- CaPbNb2O6 (space group No. 123): DFT-PBEsol (remark: doubtful) min. NN distance for Pb 2.832 Å
- Pb2SnHfO6 (space group R3m): DFT-PBE (remark: doubtful) min. NN distance for Pb 2.484 Å